Calculated properties

formula  symmetry  case  method  remark  result
intermetallic AgCd(11-20) surface  No. 187  film 6.0 angstroms in thickness  PBE  doubtful  density of electronic states g(E) within roughly 0.2 eV on either side of the Fermi level 0.334 states/eV per atom
cubic Mn3Ga(110) surface  No. 225  film 6.0 angstroms in thickness  PBEsol  not the ground state; doubtful  density of electronic states g(E) within roughly 0.2 eV on either side of the Fermi level 1.080 states/eV per atom; spin polarization near E_F 8.73 %; maximum site-projected spin moment 2.603 μ_B
Ti4CN3(010) surface  No. 12  film 7.5 angstroms in thickness  r²SCAN  doubtful  density of electronic states g(E) within roughly 0.2 eV on either side of the Fermi level 0.386 states/eV per atom
K  -  (001) film, thickness ≈ 8 Å  PBEsol  -  density of electronic states g(E) within roughly 0.2 eV on either side of the Fermi level 0.899 states/eV per atom
HfTiSi4 (hafnium titanium silicide)  No. 38  (010) surface plane, film 3.6 angstroms in thickness  PBE  -  density of electronic states g(E) within roughly 0.2 eV on either side of the Fermi level 1.127 states/eV per atom
Heusler TiRu2Al  -  -  PBEsol  -  density of electronic states g(E) within roughly 0.2 eV on either side of the Fermi level 0.879 states/eV per atom; avg. Fermi velocity v_F 3.430 10⁵ m/s
fcc Ir  Fm-3m  -  LDA  -  density of electronic states g(E) within roughly 0.2 eV on either side of the Fermi level 0.891 states/eV per atom; avg. Fermi velocity v_F 8.138 10⁵ m/s
Nb3AsP2  Imm2  (010) surface, 10.1 Å film  AM05  -  density of electronic states g(E) within roughly 0.2 eV on either side of the Fermi level 0.614 states/eV per atom
intermetallic LiMgPtSn(110) surface  No. 216  film 4.5 angstroms in thickness  PBEsol  -  density of electronic states g(E) within roughly 0.2 eV on either side of the Fermi level 0.463 states/eV per atom
Fe  Fm-3m  (110) surface, 7.2 Å film  PBE  doubtful  density of electronic states g(E) within roughly 0.2 eV on either side of the Fermi level 1.910 states/eV per atom
β-FeB(001) surface  -  film 7.9 angstroms in thickness  PBE  -  density of electronic states g(E) within roughly 0.2 eV on either side of the Fermi level 0.646 states/eV per atom; spin polarization near E_F -38.85 %; maximum site-projected spin moment 1.892 μ_B
Pt2GeSi(010) surface  No. 26  film 11.9 angstroms in thickness  revPBE  -  density of electronic states g(E) within roughly 0.2 eV on either side of the Fermi level 0.412 states/eV per atom
CaPd2Ge2 (calcium palladium germanide)  No. 139  -  MS2  -  density of electronic states g(E) within roughly 0.2 eV on either side of the Fermi level 0.502 states/eV per atom
W2B (tungsten boride)  No. 140  (101) surface plane, film 9.0 angstroms in thickness  PW91  -  density of electronic states g(E) within roughly 0.2 eV on either side of the Fermi level 0.569 states/eV per atom
Sn2GeSi  No. 8  -  revPBE  -  density of electronic states g(E) within roughly 0.2 eV on either side of the Fermi level 0.391 states/eV per atom; avg. Fermi velocity v_F 8.703 10⁵ m/s
CsCl-type SiRu(110) surface  No. 221  film 8.2 angstroms in thickness  PBE  -  density of electronic states g(E) within roughly 0.2 eV on either side of the Fermi level 0.431 states/eV per atom
fluorite-type CoSi2(111) surface  -  film 6.1 angstroms in thickness  PW91  -  density of electronic states g(E) within roughly 0.2 eV on either side of the Fermi level 0.562 states/eV per atom
HfZrSi2 (hafnium zirconium silicide)  No. 26  (010) surface plane, film 5.2 angstroms in thickness  PBE  -  density of electronic states g(E) within roughly 0.2 eV on either side of the Fermi level 0.984 states/eV per atom
rock-salt HfN  Fm-3m  (001) surface, 9.0 Å film  r²SCAN  -  density of electronic states g(E) within roughly 0.2 eV on either side of the Fermi level 0.460 states/eV per atom
hcp Co  P63/mmc  (0001) surface, 6.0 Å film  PBE  -  density of electronic states g(E) within roughly 0.2 eV on either side of the Fermi level 1.218 states/eV per atom; spin polarization near E_F -75.58 %; maximum site-projected spin moment 1.764 μ_B
intermetallic ScAg2(001) surface  No. 139  film 17.9 angstroms in thickness  optB88-vdW  -  density of electronic states g(E) within roughly 0.2 eV on either side of the Fermi level 0.655 states/eV per atom
quaternary Heusler VFeCoAl(110) surface  No. 216  film 4.0 angstroms in thickness  r²SCAN  doubtful  density of electronic states g(E) within roughly 0.2 eV on either side of the Fermi level 0.828 states/eV per atom; spin polarization near E_F -31.65 %; maximum site-projected spin moment 2.189 μ_B
NaCl-type LaSb(001) surface  -  film 16.4 angstroms in thickness  PBEsol  doubtful  density of electronic states g(E) within roughly 0.2 eV on either side of the Fermi level 0.124 states/eV per atom
TaNb3N4  Imm2  (100) surface, 5.9 Å film  LDA  -  density of electronic states g(E) within roughly 0.2 eV on either side of the Fermi level 0.632 states/eV per atom